DFT results

PbGeSe2 (R3m)
functional: r²SCAN+rVV10
net magnetic moment: 0.0 μB/atom

rhombohedral CaMgTe2 (R-3m)
functional: r²SCAN+rVV10
net magnetic moment: 0.0 μB/atom

cubic Zr3Pb (Pm-3n)
functional: DFT (r2SCAN)
net magnetic moment: 0.3 μB/atom

cubic Sm3ZnC (Pm-3m)
functional: DFT (r2SCAN)
remark: 4f moments left out
net magnetic moment: 0.1 μB/atom

tetragonal YThSe4 (P4mm)
functional: optB86b-vdW
net magnetic moment: 0.0 μB/atom

beta-SnS (Cmcm)
functional: optB86b-vdW
net magnetic moment: 0.0 μB/atom

rhombohedral Li3Th(CN2)3(N3) (R-3m)
functional: DFT (r2SCAN)
net magnetic moment: 0.0 μB/atom

C11b NbSi2 (I4/mmm)
functional: DFT (r2SCAN)
net magnetic moment: 0.0 μB/atom